[r²SCAN] SrGe4O9 [C2, No. 5]: density = 4.94 g/cm³, cohesive energy = 5.14 eV/atom